DFT results

Task: estimate the r²SCAN result for a Zn atom (bonded to 4 O at 1.91 to 2.08 Å) in low-density non-crystalline InGaZnO4 (mass density 5.24 g/cm³) (pristine, quenched model 1) (remark: such values missed their lab check; a learned potential made the glass).
Answer: zinc-67 quadrupolar coupling C_Q 24.5 MHz and ηQ 0.27